DFT results

Task: estimate the DFT-r2SCAN result for CuAuCdGeS₃Te [P1].
Answer: mean atomic volume 23 Å^3/atom

Task: estimate the DFT-HSE06 result for Cu₂SiS₃ [Imm2].
Answer: Debye characteristic temperature from elastic data 387.7 K

Task: estimate the DFT-HSE06 result for MoTi₂Al [Fm3̄m] (with the lattice vectors of MoMn₂Al).
Answer: electronic DOS in a window of about ±0.2 eV centered on the Fermi energy 0.505 states/eV per atom and average Fermi velocity 4.294 10⁵ m/s

Q: What does AM05 give for SrLiAuGeS₂Se₂ [P1]?
A: The heat of formation is -0.9 eV per atom.

Task: estimate the PET-OMAD-S (machine-learned potential) result for Na₂ZnSiS₄ [I4̄].
Answer: bulk elastic modulus 36 GPa

Q: What does DFT-r2SCAN give for Y₆CoO₁₂ [R3̄] (with the lattice vectors of Sc₆CoO₁₂)?
A: The electronic DOS in a window of about ±0.4 eV centered on the Fermi energy is 0.344 states/eV per atom, the electron spin polarization in an energy window around E_F is -65.14 % and the maximum atom-resolved spin moment is 1.525 μ_B.

Task: estimate the DFT-r2SCAN result for Ca₂SrHf₂O₇ [I4/mmm].
Answer: heat of formation -3.5 eV per atom

Q: What does DFT-PBEsol give for wurtzite ZnSe [P6₃mc] (at 2 gigapascals)?
A: The ΔV/V_0 is -2.813 %.

Task: estimate the PET-OMat-S (machine-learned potential) result for V2Au [C2/m] (-2.4% uniaxial strain along [001], other dimensions held).
Answer: lowest zone-centre optic mode frequency (negative when imaginary) 96.73 cm-1

Q: What does DFT-PBEsol give for La₂Rh₃Ge [R3̄m]?
A: The electronic DOS in a window of about ±0.2 eV centered on the Fermi energy is 0.519 states/eV per atom, the G_VRH is 37.00 GPa, the E_VRH is 101.8 GPa, the elastic stiffness c11 is 217.0 GPa, the elastic stiffness c12 is 72.67 GPa and the elastic stiffness c13 is 101.1 GPa.

Task: estimate the MACE-MPA-0 (machine-learned potential) result for AgCuZnSnTe₄ [I4̄].
Answer: G_VRH 13.90 GPa, E_VRH 37.36 GPa, elastic stiffness c11 50.38 GPa, elastic stiffness c12 35.09 GPa, elastic stiffness c13 34.19 GPa and elastic stiffness c33 51.68 GPa

Q: What does DFT-PBEsol give for KCdSbBr₅Cl [P1]?
A: The mean atomic volume is 34 Å^3/atom.

Q: What does PBE0 give for Li₂SnGeSe₃S [Cm] (-1.6% equibiaxial strain in (100))?
A: The calculated energy band gap is 2.9 eV.

Task: estimate the DFT-PBEsol result for Mg₂HgZnS₄ [I4̄2m].
Answer: electron effective mass 0.19 m₀

Q: What does DFT-HSE06 give for MgScPtAg [F4̄3m]?
A: The calculated energy band gap is 0.0 eV.

Q: What does SOGGA11 give for Ti₆Ni₄InGa [I4/mmm]?
A: The mean atomic volume is 16 Å^3/atom.

Q: What does DFT (LDA) give for SrAgZn2Si2 [P-3m1]?
A: The calculated energy band gap is 0.0 eV.

Task: estimate the HISS result for L12 Ni₃Fe.
Answer: calculated energy band gap 0.0 eV

Task: estimate the DFT-r2SCAN result for InGa5As6 [P31m] (+1.5% uniaxial strain along [11-20]).
Answer: lowest zone-centre optic mode frequency (negative when imaginary) 56.14 cm-1

Q: What does DFT-r2SCAN give for SrZn₂F₆ [P3̄1m] ([11̄00] axis strained uniaxially by +1%)?
A: The mean atomic volume is 14 Å^3/atom.

Q: What does DFT-PBEsol give for Zn₅NiO₆ [C2/m] (+4.5% shear, axes [100] and [010])?
A: The maximum atom-resolved spin moment is 1.528 μ_B, the strain energy E_s is 4.257 meV per atom and the shearing stress is 3.169 GPa.

Task: estimate the PET-MAD-S 1.6 (machine-learned potential) result for InGa₂AlN₂Sb₂ [Pm].
Answer: G_VRH 25.39 GPa, E_VRH 67.72 GPa, Hill-averaged Poisson ratio 0.334, longitudinal wave velocity of the polycrystalline aggregate 4.188 km s⁻¹, transverse acoustic velocity v_T in polycrystalline form 2.093 km s⁻¹ and Debye characteristic temperature from elastic data 258.4 K

Task: estimate the DFT-PBEsol result for YSc₂Ni₃ [P4/mmm].
Answer: lowest zone-centre optic mode frequency (negative when imaginary) 83.58 cm-1, e-ph resistivity at room temperature (I ∥ ab) 11.55 μΩ cm, ρ_c (phonon-limited, 300 K) 15.31 μΩ cm, electron-phonon coupling strength λ 0.332 and electronic mean free path at room temperature 6.797 nm

Q: What does rVV10 give for Bi₂S₃ [R3̄m] (remark: without LO-TO splitting)?
A: The highest-frequency Γ mode without LO–TO splitting is 254 cm-1.